Simulation summary

amorphous InGaZnO$_{4}$ quenched at 3 K/ps, O atom (bonded to 3 Ga; 3.09 Å from the defect) at an O vacancy (charge +2; the missing O was bonded to 2 In and 1 Zn; nearest metals In at 2.2 Å, Zn at 2.5 Å, Ga at 2.9 Å, In at 3.4 Å and Zn at 3.5 Å)
functional: r²SCAN
remark: not checked against measurements; a learned potential made the glass; without the cell's charged background, about 0.2 eV higher per unit of positive charge; with the core hole its sign may differ
initial-state O 1s core-level binding energy shift relative to the O average in the defect-free film: 1.18 eV
initial-state ΔBE(O 1s) vs. the same atom without the defect: 0.19 eV

oxidative attack of peracetic acid on the Ge–Sn bond of GeH$_{2}$(OH)–SnH$_{3}$ (a cluster mimicking GeSn) in aqueous medium, oxidation in a single elementary step, 1 molar etchant, 3 more waters included explicitly
functional: LC-ωPBE-D3(BJ)/SMD//B3LYP-D4
remark: this method missed its lab check; the change with temperature is unreliable; B3LYP-D4 and ωB97M-V disagree, so the saddle may be misplaced
base-10 logarithm of the per-bond Eyring rate in s⁻¹ at 80 °C and an etchant concentration of 1 mol L⁻¹: -10.3